Calculated properties

Task: estimate the RPBE//rev-vdW-DF2 result for the reaction cyclo[CH(SiI2)CHCHCHCH]* → (Cp)* + SiI2* on Ni/Si-terminated NiSi(111).
Answer: activation barrier from the adsorbed reactant 0.54 eV

Task: estimate the rev-vdW-DF2//r2SCAN+rVV10 result for the reaction GaI* + F* + HI(g) → GaI2* + HF(g) at a top Ga atom (originally bonded to 3 F and 2 O) on fluorinated beta-Ga2O3(010), 11.6 F/nm² (simulation cell with a 1.37 nm² cross-section parallel to the surface) (remark: not checked against measurements; a state may be metastable; the surface is metastable, as it has a lower form).
Answer: reaction energy of the ligand's uptake 0.37 eV

Task: estimate the transition-state theory on PBEsol with r2SCAN+rVV10's prefactor result for a single Cu adatom at an Ta-substituted B-type step of Cu(111), with every second edge atom replaced by Ta (remark: the same calculation in r2SCAN+rVV10 missed its lab check on barriers; the adatom is metastable, as it's lower once it enters or rearranges the surface; the added element's arrangement is assumed).
Answer: rate per path of descending the step by a hop (25 °C) 6.2e+07 s⁻¹, rate per path of descending the step by a hop (100 °C) 5.2e+08 s⁻¹, rate per path of descending the step by a hop (250 °C) 5.9e+09 s⁻¹ and rate per path of descending the step by a hop (400 °C) 2.3e+10 s⁻¹

Task: estimate the r2SCAN+rVV10 result for perovskite CaHfO3 ((110) film at -2% biaxial strain, space group Pnma, pseudocubic axes a ≤ b) (remark: this method missed its lab check; r2SCAN+rVV10 missed a lab check of how strain shifts anatase's soft mode).
Answer: soft-mode frequency along a 207 cm-1, soft-mode frequency along b 207 cm-1, soft-mode frequency along c 92 cm-1, soft-mode share of the ionic permittivity along a 0.20, soft-mode share of the ionic permittivity along b 0.20 and soft-mode share of the ionic permittivity along c 0.10

Task: estimate the r2SCAN meta-GGA result for the Σ7 (321)[-111] symmetric tilt grain boundary in diamond-cubic Si (remark: not checked against measurements).
Answer: work of separation 2.62 J/m²

Q: What does a mean-field microkinetic model on RPBE//rev-vdW-DF2 (worse than guessing on published processes) give for the Co(iPr-dad)2/purge/AlI3/purge/H2/purge cycle for thermal CoAl ALD on the Al/Co-terminated CoAl(110) substrate (doses: 10 Pa for 2 s then 100 Pa for 10 s then 100 Pa for 10 s, with 5 s purges, iPr-dad: 1,4-diisopropyl-1,4-diazabutadiene) (remark: this model missed its lab check; the model has no sink for the precursor's carbon, so any that stays limits growth; no growth of CoAl; that may be false, as this functional puts deposition too far uphill)?
A: The net Al growth per cycle (100 °C) is 0.00 atoms/nm², the net Co growth per cycle (100 °C) is 0.00 atoms/nm², the net Al growth per cycle (200 °C) is 0.00 atoms/nm², the net Co growth per cycle (200 °C) is 0.00 atoms/nm², the net Al growth per cycle (300 °C) is 0.00 atoms/nm² and the net Co growth per cycle (300 °C) is 0.00 atoms/nm².

Q: What does optB88-vdW on rev-vdW-DF2 geometries give for an ordered monolayer of the alkyne C6H10 (R-C≡CH → RCC* + ½ H2, R = butyl) on uncoated TiN(100) substrate (grafting density 3.74 molecules/nm², 1 per simulation cell) (remark: not checked against measurements; noisy by about 0.05 eV)?
A: The work function of the uncoated surface is 3.20 eV.

Task: estimate the HSE06 hybrid DFT result for Ta on Al's site in zinc-blende AlAs in F-43m.
Answer: distance from the Ta atom to its nearest neighbour, As (charge +2) 2.48 Å, displacement of the Ta atom from the lattice site (charge +2) 0.09 Å, distance from the Ta atom to its nearest neighbour, As (charge +1) 2.50 Å, displacement of the Ta atom from the lattice site (charge +1) 0.07 Å, distance from the Ta atom to its nearest neighbour, As (charge 0) 2.52 Å and displacement of the Ta atom from the lattice site (charge 0) 0.02 Å